Computed values

Sr on the Cu site in tetragonal SrCu$_2$O$_2$ [I4$_1$/amd] was studied in r²SCAN with HSE06 band edges (remark: further charges may be stable), where its zero phonon line (hole capture at charge -1) equals 2.80 eV, its relaxation energy (hole capture at charge -1) equals 0.22 eV, its emission peak if radiative (hole capture at charge -1) equals 2.58 eV and its emission width at 300 K (hole capture at charge -1) equals 0.25 eV.